crystal; space group; method; E_f [eV per atom]
K₃Sr₂PaS₆; C2/m; r2SCAN+rVV10; -2.0
Rb₂Zn₅As₄; Cmcm; DFT (r2SCAN); -0.4
CsAuSnSe₃; C2/m; r2SCAN+rVV10; -0.7
Cu₃TiS₄; P-43m; DFT (r2SCAN); -0.7
BaSi(BO₃)₂; R-3; DFT (r2SCAN); -2.9
Tl₂AgHgCl₆; C2/m; r2SCAN+rVV10; -0.9
Cs4PaNp3S12; Im-3m; r2SCAN+rVV10; -1.6
BaPt₂Ge₂; I4/mmm; DFT (r2SCAN); -0.8
C14H10N2O; P21; r2SCAN+rVV10; 0.0
C₆H₈AgBF₄N₄; P-1; r2SCAN+rVV10; -0.7
GdAtCl₂; C2/m; r2SCAN+rVV10; -2.2
PuMnGe; P6₃/mmc; DFT (r2SCAN); -0.5